Al2SbAs in I-42d, interstitial As, in the growth that favours it most
functional: r2SCAN+rVV10 with HSE06 band edges
formation energy with Fermi level in mid gap: 3.48 eV

beta-trisilicon tetranitride, substitutional C impurity at the N site complexed with Si on the N site
functional: PBE0
remark: the host may rearrange around C_N–Si_N(+2)
binding energy (positive if they attract) (C_N(+1) + Si_N(+1) → C_N–Si_N(+2)): 0.96 eV

La5Rh2 in C2/c, monoclinic, (001) surface plane, LaRh termination above La
functional: r²SCAN
work function: 2.97 eV

silicon ditelluride in Ibam, orthorhombic, (110) surface plane, Te termination above Te and 2 Si
functional: r2SCAN+rVV10
surface energy: 0.14 J/m2

YAg2GaS4 in P1, self-trapped hole
functional: r²SCAN
trapping energy: 0.15 eV
level above valence band: 0.57 eV
distortion energy: 0.42 eV

MgInAlTe4 in I-4, In on Al's site, in the growth that favours it most
functional: r2SCAN+rVV10 with HSE06 band edges
formation energy with Fermi level at valence band top (charge 0): 0.02 eV

AlCu3 in Pmmn, orthorhombic, (010) surface plane, a half layer of Cu termination above CuAl
functional: r²SCAN
outer atoms move out from slab middle (Cu): -0.18 Å

Heusler Ni2MnSn in Fm-3m, (100) surface, ending in 2 Ni over MnSn
functional: r²SCAN
work function: 4.37 eV